| compound | symmetry | system | functional | mean LTC at 600 K (phonon Boltzmann equation, machine-learned force field) [W/m·K] | MLIP-BTE lattice thermal conductivity κ$_L$ in the best-conducting direction at 600 K [W/m·K] | κ$_L$ along the lowest-κ direction at 600 K (MLIP, BTE) [W/m·K] | lattice thermal conductivity anisotropy ratio κ$_{max}$/κ$_{min}$ at 600 K (BTE, machine-learned potential) | mean lattice contribution to the thermal conductivity at 600 K with all elements monoisotopic (Boltzmann equation, machine-learnt potential) [W/m·K] | mode-averaged relative phonon linewidth ⟨Γ/ω⟩ (MLFF + BTE, 600 K) [%] |
|---|---|---|---|---|---|---|---|---|---|
| anatase-type zirconium(IV) oxide | No. 141 | temperature: 600 | Boltzmann equation in PET-MAD (on a structure that the potential relaxed and DFT didn't) | 4.70 | 5.50 | 3.10 | 1.78 | 4.70 | 6.2 |